Task: estimate the r2SCAN+rVV10 result for a surface O atom (bonded to 2 Hf, and to Si of the adsorbate; level with the adsorbate-free surface's top heavy atom) beside intact adsorbed SiF4 on bare monoclinic HfO2(-111) (coverage 0.76 per nm²) (remark: at best metastable, as a reacted form is lower).
Answer: distance from O to its nearest bonded Hf neighbour 2.10 Å, max. O-Hf bond distance 2.24 Å and interatomic distance of the O-Si bond (substrate to adsorbate) 1.64 Å